Simulation summary

Within r²SCAN+rVV10, initially bare Mo(100), after adsorbing 7.6 Cl per nm² (0.79 nm² cell) (remark: r2SCAN+rVV10's magnetism here may be an artefact; this method missed its lab check on level shifts) is found to have an electronic work function of 5.27 eV and a ΔΦ relative to the unmodified surface of 1.12 eV. SiCl overlayer on Ru(0001) (slab cell with a surface area of 1.02 nm²) was studied in rev-vdW-DF2, where its work function at a coverage of 10.8 per nm² equals 4.90 eV and its average Bader charge per adsorbate at a coverage of 10.8 nm⁻² equals 0.46 e.